{"formula": "Pt2Sn2MoWS12", "sg": "C2", "xc": "PET-OMat-S (machine-learned potential)", "remark": "doubtful: it includes the strain energy of another functional's geometry", "energy of mixing from PtSnMoS6 and PtSnWS6 in the P312 structure [meV/atom]": -0.932}